First-principles data

Calculations on a P atom occupying a S lattice site in zinc blende ZnS [No. 216] (charge -1, atom: S with 4 Zn at 2.31 to 2.38 Å, 3.8 Å from the defect) with r²SCAN ΔSCF (remark: such values missed their lab check, which had only other elements) yield an EB(S 2p) − EB(S 2p, perfect crystal) of -0.47 eV, an initial-state term of ΔEB(S 2p) (defective minus perfect crystal) of -0.45 eV and a ΔEB(S 2p) due to final-state effects (vs. the pristine host) of -0.02 eV. Calculations on an S atom (bonded to 3 Mo at 2.35 to 2.36 Å; 1.0 Å from the defect's centre; 1.8 Å into the monolayer MoS2 from the interface) at an S vacancy (charge +1; spin moment 1 μB; 1.5 Å into the monolayer MoS2 from the interface) in a stack of a-SiO2 on monolayer MoS2 with PBEsol ΔSCF on HSE06+D3(BJ) geometries (remark: atoms' shifts narrowly missed their lab check; one small model of the interface; the mean of any spin-split line; includes a wider rearrangement of the stack; atoms move off their sites) yield a S 2p binding-energy shift relative to the defect-free monolayer MoS2 mean line of 0.13 eV.